Calculated properties

compound, symmetry, method, volume [Å³ per atom]
Y10O9(O2)6, P-1, r²SCAN+rVV10, 12.6
Sc₃Sn, #194, r2SCAN, 22.8